| Formula | Case | Method | Remark | Result |
|---|---|---|---|---|
| substitutional F at a site 1.8 Å below the Rh(100) surface | - | RPBE on rescaled rev-vdW-DF2 geometries | the same calculation in rev-vdW-DF2 missed its lab check on pure metals; metastable, as the impurity lies over 1 eV lower away from the site | substitution energy (F taken from gaseous HF minus ½ H2, Rh returned to solid Rh) 3.97 eV; segregation energy (from the like site 3.7 Å deep, negative if this site is favored) 0.12 eV |
| N substituting for one Mo atom at a depth of 3.1 Å in Si-terminated tetragonal MoSi2(112) | N displaced from the lattice site after relaxation | rev-vdW-DF2 | this method missed its lab check on pure metals | substitution energy (N taken from gaseous NH3 minus 3/2 H2, Mo returned to solid Mo) 3.61 eV; segregation energy (from the like site 5.0 Å deep, negative if this site is favored) -1.17 eV |